Calculated properties

wurtzite CdSe (P63mc), Pt on Cd's site; r2SCAN+rVV10; distance between Pt and its nearest neighbor Se in the 0 charge state 2.49 Å; magnitude of the Pt displacement from its lattice site for defect charge 0 0.23 Å; distance between Pt and its nearest neighbor Se in the -1 charge state 2.44 Å; magnitude of the Pt displacement from its lattice site for defect charge -1 0.43 Å